Crystal & Space group & Theory & Result \\
\hline
intermetallic LiZr$_2$TcIn$_2$ & No. 123 & DFT-PBEsol & electron-phonon-coupling-weighted log-average phonon energy 12.1 meV; clean-limit London penetration depth 77 nm; intrinsic coherence length ξ$_0$ 48 nm; relative width of the superconducting gap distribution on the Fermi surface 52 %; λ⟨ω²⟩ 213 meV²; B$_c$(0 K) 68 mT \\
ruthenium rhodium hydride RuRh$_2$H$_8$ & No. 123 & DFT-r2SCAN & electron-phonon-coupling-weighted log-average phonon energy 33.9 meV; λ⟨ω²⟩ (r2SCAN) 676 meV² \\
intermetallic Ti$_2$Os & No. 63 & DFT-PBEsol & electron-phonon-coupling-weighted log-average phonon energy 24.2 meV; clean-limit London penetration depth 57 nm; intrinsic coherence length ξ$_0$ 523 nm; relative width of the superconducting gap distribution on the Fermi surface 156 %; λ⟨ω²⟩ 296 meV² \\
magnesium cobalt hydride Mg$_2$CoH$_6$ & No. 225 & DFT-PBEsol & electron-phonon-coupling-weighted log-average phonon energy 79.0 meV; clean-limit London penetration depth 61 nm; intrinsic coherence length ξ$_0$ 21 nm; relative width of the superconducting gap distribution on the Fermi surface 13 %; λ⟨ω²⟩ 8589 meV² \\